Ba2Na2CS (P-6m2) was studied in PET-MAD-S 1.6 (machine-learned potential), where its elastic tensor component C$_{44}$ equals 21.28 GPa, its Voigt-Reuss-Hill Poisson ratio ν$_{VRH}$ equals 0.323, its speed of sound (longitudinal, polycrystalline) equals 3.631 km s⁻¹, its transverse elastic wave velocity in the polycrystal equals 1.856 km s⁻¹ and its Debye temperature from elastic constants equals 211.2 K.